Formula	Space group	Case	Functional	Result
Fe<sub>5</sub>Zn<sub>4</sub>	I4/mmm	-	DFT-r2SCAN	largest atomic moment 2.80 μB; magnetisation 1.34 T; size of the spin polarisation at Fermi level 42 %; lead of parallel spins over the best other order 98 meV per magnetic atom
ThMn<sub>4</sub>Al<sub>8</sub>	I4/mmm	(100) slab	DFT-r2SCAN	surface energy 1.51 J/m2
ZnAlAsSe	R3m	point defect Va<sub>Se</sub> (q = 0)	r2SCANh	change of the net moment by a vacancy 0.00 μB
ZnSnSbP	Cc	-	r2SCAN+rVV10	calculated least direct gap 0.59 eV
Hg2TeO5	Pna21	-	DFT-r2SCAN	net magnetic moment 0.00 μB/atom
Zr3GaN	Cmcm	-	r2SCAN+rVV10	net magnetic moment 0.00 μB/atom
Ba<sub>3</sub>PtZn<sub>2</sub>	Pnma	-	DFT-r2SCAN	shear modulus 6 GPa; Young's modulus 17 GPa
Hf<sub>3</sub>GaC	Pm-3m	-	DFT-r2SCAN	net magnetic moment 0.00 μB/atom